Task: estimate the r2SCAN result for Cd2SbSe2I3 in R3m.
Answer: net magnetic moment 0.00 μB per atom

Task: estimate the r2SCAN+rVV10 result for Mg2SBr2 in P-3m1.
Answer: net magnetic moment 0.00 μB per atom

Q: What does r2SCAN+rVV10 give for the sodium tantalum oxide Na3TaO4 in C2/c?
A: The net magnetic moment is 0.00 μB per atom.

Task: estimate the r2SCAN result for ordered Ba0.5Sr0.5PdH2 in P4/mmm.
Answer: net magnetic moment 0.00 μB per atom

Q: What does r2SCAN give for the aluminum titanium nitride AlTi4N5 in R3m?
A: The net magnetic moment is 0.00 μB per atom.

Q: What does r2SCAN+rVV10 give for TlZnMoO4(OH) in P21?
A: The net magnetic moment is 0.00 μB per atom.

Q: What does r2SCAN give for LiBaIrH6 in R3m?
A: The net magnetic moment is 0.00 μB per atom.

Task: estimate the r2SCAN result for Sr(OH)2·H2O in Pmc21.
Answer: net magnetic moment 0.00 μB per atom

Q: What does HSE06+D3 give for Ca2AsBr in R-3m?
A: The net magnetic moment is 0.00 μB per atom.

Task: estimate the r2SCAN+U result for the lithium iron oxide Li2FeO3 in Immm.
Answer: net magnetic moment 0.00 μB per atom

Task: estimate the r2SCAN result for the hafnium molybdenum germanide HfMoGe in P-62m.
Answer: net magnetic moment 0.24 μB per atom

Q: What does HSE06 give for NaHF2 in Pnnm?
A: The net magnetic moment is 0.00 μB per atom.

Task: estimate the r2SCAN result for RbCu3Br2Cl2 in C2.
Answer: net magnetic moment 0.00 μB per atom

Q: What does r2SCAN give for the nickel palladium silicide NiPdSi in P-62m?
A: The net magnetic moment is 0.00 μB per atom.

Q: What does r2SCAN give for intermetallic HfBe5 in P6/mmm?
A: The net magnetic moment is 0.00 μB per atom.

Task: estimate the PBEsol result for the magnesium phosphide MgP in Fm-3m.
Answer: net magnetic moment 0.00 μB per atom

Task: estimate the optB86b-vdW result for the indium sulfide InS in C2/m.
Answer: net magnetic moment 0.00 μB per atom

Task: estimate the r2SCAN result for the thorium cobalt silicide ThCoSi in P4/nmm.
Answer: net magnetic moment 0.41 μB per atom

Q: What does r2SCAN+rVV10 give for beta-Be(OH)2?
A: The net magnetic moment is 0.00 μB per atom.

Q: What does r2SCAN give for Cu2Th5As2O8 in I4/mmm?
A: The net magnetic moment is 0.00 μB per atom.

Task: estimate the r2SCAN result for LiMg2TcN4 in Pna21.
Answer: net magnetic moment 0.00 μB per atom

Task: estimate the r2SCAN result for the barium gold oxide Ba3Au2O6 in C2/m.
Answer: net magnetic moment 0.00 μB per atom

Q: What does r2SCAN give for Ag3BeTeI3 in R3m?
A: The net magnetic moment is 0.00 μB per atom.

Task: estimate the r2SCAN result for YScS in P4/nmm.
Answer: net magnetic moment 0.00 μB per atom